DFT results

Calculations on Sc4RhCu2Ga [R-3m] with PBEsol yield a density of states within about 0.2 eV of the Fermi energy of 0.646 states/eV per atom.

With PBEsol, we obtain for AlBN2 [P3m1] (+0.75% biaxial strain in the (0001) plane) a cell volume per atom of 8.3 Å3/atom.

Calculations on monoclinic TaNb3AsP3 [Cm, #8] (under an applied pressure of 10 GPa) with LDA yield a density of states within about 0.2 eV of the Fermi energy of 0.137 states/eV per atom.

Calculations on trigonal Pt2Al3 [P-3m1, #164] (-1.2% axial strain in the [0001] direction) with PET-OMat-S (machine-learned potential) yield a wavenumber of the lowest-lying optical phonon at the Brillouin zone centre (negative if imaginary) of 106.5 1/cm.

With MACE-MPA-0 (machine-learned potential), we obtain for monoclinic CaIr2In2 [P2_1/m, #11] a cell volume per atom of 22.6 Å3/atom.

With vdW-DF-cx, we obtain for monoclinic BaCF [C2/m, #12] (remark: doubtful: it includes the strain energy of another functional's geometry) a heat of formation of -1.98 eV per atom.

Calculations on YCo2Ga2 [I4/mmm] with PET-OMat-S (machine-learned potential) yield an elastic stiffness constant C44 of 42.78 GPa, a polycrystalline Poisson's ratio ν (Hill average) of 0.328, a longitudinal sound speed in the polycrystalline material of 4.901 km s⁻¹, a polycrystalline shear wave velocity of 2.480 km s⁻¹ and an elastic Debye temperature θD of 326.4 K.

With HSE06, we obtain for UB2C [Pmma] a density of states within about 0.2 eV of the Fermi energy of 0.632 states/eV per atom.

With r2SCAN+D3(BJ), we obtain for trigonal ZrSeTe [P3m1, #156] a density of states within about 0.2 eV of the Fermi energy of 0.119 states/eV per atom and an energy difference ΔE with respect to the P1 phase of -5.88 meV atom⁻¹.

With rSCAN, we obtain for Cd3SnTe4 [Pm-3m] (+2.25% shear strain between [110] and [001]) a calculated VBM–CBM gap of 0.00 eV.

With r²SCAN, we obtain for monoclinic ordered In0.5Al0.5Se [Cm, #8] a calculated VBM–CBM gap of 1.04 eV.

With HSE06, we obtain for rhombohedral Au3In2 [R-3m, #166] (remark: doubtful: it includes the strain energy of another functional's geometry) a heat of formation of -0.07 eV per atom.